Q: What does vdW-DF-C09 give for TiAlMo12 (P2/m) (remark: doubtful: it includes the strain energy of another functional's geometry)?
A: The formation energy is -0.08 eV/atom.

Task: estimate the r²SCAN result for Hf7TiSn4 (C2/m).
Answer: formation energy -0.30 eV/atom

Q: What does r²SCAN+rVV10 give for NaAlI₄ (sodium aluminum iodide) (I4̄, No. 82) (remark: doubtful: it includes the strain energy of another functional's geometry)?
A: The formation energy is -1.23 eV/atom.

Task: estimate the PET-OMat-S (machine-learned potential) result for CsPdBr₃ (cesium palladium bromide) (C2/m, No. 12).
Answer: formation energy -1.09 eV/atom

Task: estimate the GGA-PBEsol result for MgCd₃B₈ (magnesium cadmium boride) (P6/mmm, No. 191).
Answer: formation energy 0.36 eV/atom

Q: What does SCAN+rVV10 give for InGa₄AlAs₆ (indium gallium aluminum arsenide) (P3, No. 143) (remark: doubtful: it includes the strain energy of another functional's geometry)?
A: The formation energy is -0.37 eV/atom.

Q: What does GGA-PBEsol give for Ti₆Bi₂N (titanium bismuth nitride) (P3̄m1, No. 164)?
A: The formation energy is -0.62 eV/atom.

Q: What does PET-OMat-S+D3(BJ) (machine-learned potential) give for Sb2SSe2 (R-3m)?
A: The formation energy is -0.31 eV/atom.

Q: What does r²SCAN give for K₄InBr₂Cl₃ (C2/m, No. 12)?
A: The formation energy is -1.90 eV/atom.

Task: estimate the HSE result for W2Fe3Si (P63/mmc) (remark: doubtful: it includes the strain energy of another functional's geometry).
Answer: formation energy -0.02 eV/atom

Task: estimate the HSE result for Na₄H₈InBO₈Cl₂ (P4̄m2, No. 115).
Answer: formation energy -1.54 eV/atom

Q: What does GGA-PBEsol give for TlSe-type TlInTe₂?
A: The formation energy is -0.32 eV/atom.

Task: estimate the optPBE-vdW result for TiIr5 (Cmmm) (remark: doubtful: it includes the strain energy of another functional's geometry).
Answer: formation energy -0.45 eV/atom

Task: estimate the GGA-PBEsol result for LiYS₂ (lithium yttrium sulfide) (I4₁/amd, No. 141).
Answer: formation energy -1.91 eV/atom

Q: What does HSE give for the Rh-Sn compound Rh₃Sn₄ (C2/m, No. 12) (remark: doubtful: it includes the strain energy of another functional's geometry)?
A: The formation energy is -0.56 eV/atom.

Task: estimate the r²SCAN result for BeCuGaSe₃ (beryllium copper gallium selenide) (Cm, No. 8).
Answer: formation energy -0.67 eV/atom

Q: What does r²SCAN give for the Mg-Sc-Hf compound Mg₃Sc₄Hf (P4/mmm, No. 123)?
A: The formation energy is -0.03 eV/atom.

Q: What does MACE-MPA-0 (machine-learned potential) give for Ru3Rh (Imm2)?
A: The formation energy is 0.01 eV/atom.

Q: What does PET-OMat-S (machine-learned potential) give for HfZrSi2Se8 (I-4)?
A: The formation energy is -0.66 eV/atom.

Q: What does MACE-MPA-0 (machine-learned potential) give for SrRu₂O₆ (strontium ruthenium oxide) (P6₃/mcm, No. 193)?
A: The formation energy is -1.59 eV/atom.

Task: estimate the PET-MAD-S 1.6 (machine-learned potential) result for Fr₃Cu₂AgSb₂ (francium copper silver antimonide) (C2/m, No. 12).
Answer: formation energy -0.29 eV/atom

Q: What does LDA give for Sc₃S₄ (scandium sulfide) (Cmmm, No. 65)?
A: The formation energy is -2.18 eV/atom.

Q: What does r²SCAN give for a 2D sheet of In₄Se₃S?
A: The formation energy is -0.67 eV/atom.

Q: What does r²SCAN give for PdNb₂S₂Se₄ (C2/m, No. 12) (remark: doubtful: it includes the strain energy of another functional's geometry)?
A: The formation energy is -0.87 eV/atom.